In4Bi3 (I-43d), (110) surface by r²SCAN -> surface energy 0.36 J m-2
cubic In4AsP3 (P-43m, cubic), (310) surface plane by r2SCAN+rVV10 -> surface energy 0.96 J m-2
tetragonal Tl2NbI5 (P4/mmm, tetragonal) by r2SCAN+rVV10 -> magnetic moment 0.00 μ_B/atom
LiCuO (I4/mmm) by r2SCAN+U -> highest Γ-point phonon frequency without LO–TO splitting 620 cm^-1, strongest IR peak intensity normalized to the sum of all IR intensities 48 %, IR intensity of the strongest mode 520 km/mol per formula unit, total integrated infrared absorption intensity per unit volume 32.12 km/mol per Å³, position of the strongest IR band 582 cm^-1
cubic BSF7 (I23, cubic) by a learned potential, harmonic, on a structure that the potential relaxed and DFT didn't -> lowest Γ-point optical phonon frequency from a machine-learned potential (negative if imaginary) 37 cm^-1, ML-potential frequency of the top Gamma-point phonon excluding the LO shift 1205 cm^-1, lowest phonon frequency at cell-doubling wavevectors from a machine-learning potential (negative if imaginary) -7 cm^-1, MLIP maximum phonon frequency 1229 cm^-1
triclinic AgCu4Ta3O12 (P-1, triclinic) by r2SCAN+U -> ΔEf -1.98 eV/atom
orthorhombic Cu2Pt4SiB2S10 (P222_1, orthorhombic), temperature: 300 by Boltzmann equation in r2SCAN -> r2SCAN average phonon linewidth-to-frequency ratio at 300 K 0.9 %, r2SCAN BTE coherent share of κ_lat at 300 K 2.02 %
orthorhombic TaWCuAl5 (Pmm2, orthorhombic) by r²SCAN -> bulk modulus K 155 GPa
hexagonal LuTaP2 (P6_3/mmc, hexagonal), (20-21) surface plane by r²SCAN -> surface energy 1.74 J m-2
triclinic Sr2Br3F13 (P-1, triclinic) by PBE0 -> ΔEf -1.91 eV/atom
rhombohedral Ba4PdAs2 (R-3m, rhombohedral) by HSE06 -> calculated bandgap energy 0.00 eV
tetragonal ZnBe4(CN2)5 (I-4, tetragonal) by r2SCANh -> ΔEf -0.46 eV/atom